Computed values

Calculations on MoZn4In8Sn3Sb15Te (Cm) with r2SCAN+rVV10 (remark: the magnetic order is undecided) yield a total magnetic moment per atom of 0.09 μB per atom.
Calculations on KSbTe$_{3}$O$_{12}$·H$_{2}$O (P1) with DFT (r2SCAN) yield an average volume per atom of 12.9 Å³/atom.
With DFT (r2SCAN), we obtain for Mn$_{2}$AlTe$_{4}$ (Pnma) a largest local moment of 4.40 μB, a magnetic polarization J of 0.52 T, a magnitude of the spin polarization at the Fermi level of 100 % and a lowest energy among non-FM spin configurations, referenced to FM of 32 meV per magnetic atom.
Calculations on Hg$_{2}$Zn$_{2}$Se$_{3}$S (Pc) with r2SCAN+rVV10 yield a G-modulus of 20 GPa and a tensile modulus of 55 GPa.
Experimentally, Y2O3 (Ia-3) has an electronic permittivity of 3.64. With DFT (r2SCAN), we obtain for monoclinic Y$_{2}$O$_{3}$ (C2/m) an ε$_{inf}$ of 4.03, a frequency of the lowest-lying optic mode at the zone centre of 92 cm-1 and a highest zone-centre vibrational frequency including the LO shift of 644 cm-1.
With DFT (r2SCAN), we obtain for an YHf$_{2}$N$_{2}$(01$\bar{1}$5) slab (R$\bar{3}$m) a work function φ of 3.24 eV.
With DFT (r2SCAN), we obtain for CsBaBi$_{2}$Nb$_{3}$O$_{12}$ (R32) a G-modulus of 23 GPa and a tensile modulus of 58 GPa.
Calculations on Cr$_{3}$Si$_{5}$B (Cmcm) with DFT-PBEsol yield an average volume per atom of 10.9 Å³/atom.